Simulation summary

compound, symmetry, functional, result
MnAl2I6Br2, C2/m, r²SCAN+U+rVV10, m_n* at 19° to the bc-plane normal 1.8 m₀; effective mass of electrons at an angle of 19° to the crystallographic c axis 2.8 m₀; electron effective mass along [010] 3.3 m₀
PbCu(CO3)2, P-1, r²SCAN, valence-band separation E_v1 − E_v2 within the VBM spin channel 0.07 eV
orthorhombic Al1 Cr1 Mn1 O4, No. 74, r²SCAN+U, "hole effective mass along the a axis 0.80 m₀; c-axis hole effective mass 1.6 m₀; m*_h,b 5.6 m₀"
YScS2, R3m, r²SCAN, real part of the dielectric constant at a wavelength of 633 nm -6.9; Im(ε) at 633 nm 6.8